First-principles data

With r²SCAN+rVV10, we obtain for EtSH adsorbed on bare β-Si3N4(0001) (coverage 0.67 per nm², intact) (remark: the surface is metastable, as it has a lower form; at best metastable, as a reacted form is lower in r2SCAN+rVV10) a minimum S-Si distance between adsorbate S and surface Si of 2.28 Å, a largest Δr(S–C) upon adsorption of 0.021 Å and a largest Δr(S–H) upon adsorption of 0.011 Å.
Calculations on BuSH adsorbed on bare Si(100), with buckled dimers (p(2×2)) (coverage 0.85 per nm², intact) with r²SCAN+rVV10 yield a minimum S-Si distance between adsorbate S and surface Si of 2.32 Å and a largest Δr(S–H) upon adsorption of 0.018 Å.